Computed values

formula & case & functional & result \\
\hline
IrO(CH$_2$CHCH$_2$) adsorbed on the Ir (211) facet & - & rev-vdW-DF2 & minimum Ir(ads)-Ir(surf) bond distance 2.64 Å; nearest surface Ir distance from adsorbate C 2.13 Å; nearest surface Ir distance from adsorbate O 1.91 Å; longest Ir–C bond in the adsorbed species 2.20 Å; r$_{max}$(C–C), adsorbate-internal bonds 1.49 Å; d_Ir–O of the adsorbed species 1.98 Å \\
Ir(CH3C(O)CHC(CH2)O)(acac) adsorbed on Al/Ir-terminated IrAl(110) & acac: acetylacetonate & rev-vdW-DF2 & minimum Ir(ads)-Ir(surf) bond distance 2.60 Å; nearest surface Al distance from adsorbate Ir 2.83 Å; nearest surface Ir distance from adsorbate C 2.19 Å; nearest surface Al distance from adsorbate C 2.43 Å; nearest surface Al distance from adsorbate O 1.86 Å; r$_{max}$(C–C), adsorbate-internal bonds 1.51 Å \\